| Compound | Case | Functional | Remark | Result |
|---|---|---|---|---|
| BN(C(CH3)(NCH3))(CH3) adsorbed on Ru(10-15) | - | RPBE//rev-vdW-DF2 | the same calculation in rev-vdW-DF2 missed its lab check | formation energy referenced to gas-phase BH3, NH3, CH4 and H2 2.26 eV |
| interstitial O in amorphous InGaZnO4 (cooling rate of 270 × 10¹² K/s) | at a site where it rests at charge 0 as a peroxide ion, with O bonded to Zn at 1.94 Å, Zn at 1.98 Å, and O bonded to Zn at 1.93 Å, In at 2.15 Å, Fermi level at the conduction band minimum, against ½O2 | HSE | a learned potential made the glass; not checked against measurements, and a related check on crystals missed; a single hole may be bound too weakly; one site in one model | formation energy in charge state -1 0.43 eV |
| H interstitial in amorphous In-Ga-Zn-O (In:Ga:Zn = 1:3:2) | mean over sites, Fermi level at the conduction band minimum, against ½H2 | HSE06 (relaxed in HSE06) | a learned potential made the glass; not checked against measurements | formation energy in charge state +1 -0.28 eV; formation energy of the defect with charge -1 (non-hydride configurations excluded at charge -1) 0.85 eV |
| substitutional Cl at the O site in a-InGaZnO with In:Ga:Zn = 3:1:1 | O site, host d(O–Zn) = 1.96, 2.06, 2.14 Å and d(O–In) = 2.08 Å, E_F = E_CBM, μ = ½E(Cl2) and ½E(O2) | HSE | a learned potential made the glass; not checked against measurements; one site in one model | formation energy in charge state +1 0.96 eV |
| CH3C(CH)O_ads on rhodium (111) | - | optB88-vdW//rev-vdW-DF2 | the same calculation in rev-vdW-DF2 missed its lab check | formation energy (gas-phase references: CH4, H2O, H2) 2.36 eV |
| O vacancy near the interface of SiO2 on the polar faces of 4H-SiC | 4.0 Å into the amorphous SiO2 from interface 1, the Si face, (0001), of 4H-SiC against SiO2, at a site bonded to 2 Si, Fermi level at the VBM of 4H-SiC, against O2 molecules | r²SCAN | one site in one model; a nearby site is lower; a lower state of another sort isn't counted; not checked against measurements | defect formation energy in charge state +2 7.27 eV |
| O vacancy near the interface of a SiO2 layer on top of Si3N4 | 5.1 Å from interface 1 in a-SiO2, coordinated by 2 Si, E_F at the a-Si3N4 VBM, chemical potential referenced to O2 molecules | r²SCAN | one site in one model; includes a wider rearrangement of the stack; not checked against measurements | defect formation energy in charge state +1 5.07 eV |
| CH3CH2C/TaSi2(10-12) (Si-terminated) | - | RPBE//rev-vdW-DF2 | the same calculation in rev-vdW-DF2 missed its lab check | ΔE_form (ref. CH4(g) and H2(g)) 2.82 eV |
| +2 charge state of the peroxide created when holes self-trap in amorphous 1:3:6 In-Ga-Zn oxide | in a few-Å radius around a VBM O site, initial first shell: 3 Zn at 1.87, 1.91, 1.92 Å, ε_F at the CBM, w.r.t. the pristine host film | DD-PBE0 | a learned potential made the glass; not checked against measurements, and a related check on crystals missed; one site in one model | formation energy in charge state +2 5.19 eV |
| Mo(C6H6)2(NH3) bound to the (001) face of β-Mo2N terminated by both molybdenum and nitrogen | - | r²SCAN+rVV10//rev-vdW-DF2 | the same calculation in rev-vdW-DF2 missed its lab check | E_form using solid Mo and CH4, NH3 and H2 gases as references 10.31 eV |
| SiI2OH adsorbed on Ru/Si-terminated CsCl-type RuSi(110) | - | RPBE//rev-vdW-DF2 | the same calculation in rev-vdW-DF2 missed its lab check | formation energy referenced to gas-phase H2O, SiH4, HI and H2 -2.83 eV |
| CH3CH(CH3)NCHCHNC(CH3)CH3 adsorbed on Ni/Si-terminated NiSi(111) | - | r²SCAN+rVV10//rev-vdW-DF2 | the same calculation in rev-vdW-DF2 missed its lab check; the surface itself rearranges | formation energy (gas-phase references: CH4, NH3, H2) 6.27 eV |